DFT results

Q: What does rev-vdW-DF2 give for CH$_3$C(C)C(CH)CH$_3$* + O* -> CH$_3$C(C)C(C)CH$_3$* + OH* on Ru (10$\bar{1}$1) (remark: not checked against measurements)?
A: The reaction energy (each species adsorbed separately) is 0.07 eV.

Task: estimate the optB88-vdW//rev-vdW-DF2 result for the surface reaction HF(ads) + O(ads) → OH(ads) + F(ads) on Mo(110) bearing 6.2 preadsorbed O per nm² (periodic surface cell of 1.12 square nanometres) (remark: not checked against measurements).
Answer: reaction energy (each species adsorbed separately) -0.66 eV